First-principles data

hybrid DFT (HSE06) predicts that CsCd2TlP2 (space group P4/nmm) has a calculated band gap of 1.1 eV.
DFT (PBE) gives cubic YNiSb (space group F$\bar{4}$3m, no. 216) a calculated band gap of 0.3 eV.